Computed values

r2SCAN+rVV10 predicts that monoclinic K$_{3}$AuI (space group #11) has a calculated electronic band gap of 0.00 eV.

DFT-HSE06 gives monoclinic Cs$_{3}$SbCl$_{2}$F$_{6}$ (space group #12) a calculated electronic band gap of 4.34 eV.

DFT-HSE06 predicts that orthorhombic RbCuPaS$_{3}$ (space group #63) has a calculated electronic band gap of 2.03 eV.

DFT-HSE06 gives rhombohedral SnGe$_{6}$Se$_{8}$ (space group #148) a calculated electronic band gap of 0.87 eV.